Crystal, Space group, System, Functional, Calculated band gap [eV], experiment
monoclinic Sn2MnSe3S3, "Cm, no. 8", "(001) biaxial strain, ε∥ = +1.5%, ε⊥ = 0", r²SCAN+rVV10, 0.26, -
tetragonal Ba2ScBiN6, "P4/mmm, no. 123", -, HISS, 0.00, -
monoclinic La2Nb2SiO9, "C2/m, no. 12", -, HSE06, 0.92, -
Ti3VC2P2, P-6m2, P-6m2 order with 20% unlike pairs, HSE06, 0.00, -
tetragonal PbCoS2, "P4/nmm, no. 129", ferromagnetic configuration, PBEsol, 0.00, -
CO2, Pbcn, at 1.5 GPa, HSE06+D3, 8.44, -
tetragonal Y2NiGa, "P4/mmm, no. 123", lattice parameters set to Sc2NiGa values, r²SCAN, 0.00, -
α-GeSe, Pnma, -0.75% uniaxial strain along [010], GW (G₀W₀@r²SCAN), 1.29, "unstrained GeSe (orthorhombic, Pnma): band gap = 1.16 eV"